Calculated properties

Formula & System & Method & Shortest N-Mo bond length between adsorbate and surface [Å] & Largest change in d(C–N) from the free to the adsorbed molecule [Å] & Largest change in d(N–H) from the free to the adsorbed molecule [Å] & Largest change in d(C–H) from the free to the adsorbed molecule [Å] \\
\hline
MeNH2 adsorbed on bare Mo(110) & coverage 0.89 per nm², intact & r2SCAN+rVV10 & 2.29 & 0.015 & 0.006 & -0.005 \\